Calculations on RbYTeSe [R3m] with the study of doping limits (r²SCAN, against HSE06's band edges) yield a p-type doping limit above the valence-band top of -0.39 eV, a n-type doping limit below the conduction-band bottom of -0.70 eV and a higher doping limit of -0.39 eV. Calculations on the (010) surface of Mg5NbRh4 [Cmmm] (sites: 2) with the study of adsorption in the RPA (on RPBE's orbitals and structures) yield an energy of CO on one atom less that at its best other site, in the RPA of -0.02 eV.